Simulation summary

formula	space group	theory	result
Rb2Ge3Br8	#12	r2SCAN+rVV10	electron effective mass along [010] 0.36 m_0; conduction-band effective mass along c 0.59 m_0; effective electron mass along a* 2.2 m_0
Y3BiO3	#12	DFT (r2SCAN)	electron effective mass at 24° from the normal to the ab plane 1.3 m_0; electron effective mass along [010] 1.9 m_0; effective mass m_n* for electrons 24° away from the a axis 4.6 m_0
Tl2UPu2Se6	C2/m	r2SCAN+rVV10	electron effective mass along [010] 1.4 m_0; effective mass m_n* for electrons 4° away from the a axis 2.6 m_0; electron effective mass at 4° from the normal to the ab plane 9.7 m_0
Zr3TiSe8	R-3m	r2SCAN+rVV10	in-plane electron effective mass m*_ab 0.49 m_0; conduction-band effective mass along c 1.5 m_0
Tl2Fe3S4	#72	DFT (r2SCAN)	electron effective mass along [010] 1.7 m_0; conduction-band effective mass along c 9.8 m_0; electron effective mass along a 18 m_0
Na2AuF8	C2/m	DFT (r2SCAN)	electron effective mass at 26° from [101] 1.4 m_0; electron effective mass along [010] 3.5 m_0
ZnAl2Se4	Pm	r2SCAN+rVV10	conduction-band effective mass at 21° from the c axis 0.18 m_0; electron effective mass along [010] 0.19 m_0; effective mass of conduction electrons along a direction inclined 21° to the reciprocal lattice vector a* 0.22 m_0
NaMn(SeO4)2	#12	DFT (r2SCAN)	electron effective mass along [010] 4.3 m_0; electron effective mass along a 16 m_0
C10H12MnN2O6	#15	r2SCAN+rVV10	effective mass of conduction electrons along a direction inclined 11° to the reciprocal lattice vector a* 2.9 m_0; electron effective mass along [010] 4.2 m_0; conduction-band effective mass at 11° from the c axis 5.0 m_0
Ga2AlCrSe6	#15	DFT (r2SCAN)	electron effective mass at 11° from the normal to the ab plane 1.4 m_0; effective mass m_n* for electrons 11° away from the a axis 1.9 m_0; electron effective mass along [010] 2.8 m_0
K6H2ClF3	C2/m	DFT (r2SCAN)	electron effective mass along [010] 0.73 m_0; electron effective mass at 11° from the normal to the ab plane 0.85 m_0; effective mass m_n* for electrons 11° away from the a axis 1.3 m_0
RhF5	C2/c	r2SCAN+rVV10	conduction-band effective mass at 2° from the c axis 25 m_0
Lu(IO3)F2	#5	DFT (r2SCAN)	effective electron mass along a* 1.4 m_0; conduction-band effective mass along c 2.5 m_0; electron effective mass along [010] 3.7 m_0
RbTlRhF6	#149	DFT (r2SCAN)	in-plane electron effective mass m*_ab 18 m_0
SrLa2Fe2O7	#107	r2SCAN+U	in-plane electron effective mass m*_ab 19 m_0; conduction-band effective mass along c 16 m_0
FrNaHgSe2	Cmme	r2SCAN+rVV10	electron effective mass along [010] 0.26 m_0; conduction-band effective mass along c 0.35 m_0; electron effective mass along a 0.45 m_0
Li2CeO3	Cmmm	DFT (r2SCAN)	conduction-band effective mass along c 16 m_0; electron effective mass along a 39 m_0
BaPo(BO3)2	#148	DFT (r2SCAN)	in-plane electron effective mass m*_ab 0.70 m_0; conduction-band effective mass along c 1.4 m_0
CsSc(SO4)2	#164	DFT (r2SCAN)	in-plane electron effective mass m*_ab 1.1 m_0; conduction-band effective mass along c 20 m_0
NiSeO4	#63	r2SCAN+U	electron effective mass along a 0.37 m_0; electron effective mass along [010] 0.55 m_0; conduction-band effective mass along c 0.55 m_0
K3Tb2SbTe6	C2/m	r2SCAN+rVV10	electron effective mass at 4° from the normal to the ab plane 0.90 m_0; effective mass m_n* for electrons 4° away from the a axis 1.5 m_0; electron effective mass along [010] 2.8 m_0
Cu5PS4Cl2	Amm2	DFT (r2SCAN)	electron effective mass along [010] 0.39 m_0; conduction-band effective mass along c 0.77 m_0; electron effective mass along a 0.78 m_0
Zn3SbBr3	#6	r2SCAN+rVV10	electron effective mass along [010] 0.24 m_0; effective mass m_n* for electrons 3° away from the a axis 0.25 m_0; electron effective mass at 3° from the normal to the ab plane 0.32 m_0
FeSn2F6	#2	r2SCAN+U+rVV10	electron effective mass at 20° from the normal to the ac plane 0.82 m_0; effective mass of conduction electrons along a direction inclined 13° to the reciprocal lattice vector a* 0.95 m_0; conduction-band effective mass at 15° from the c axis 1.9 m_0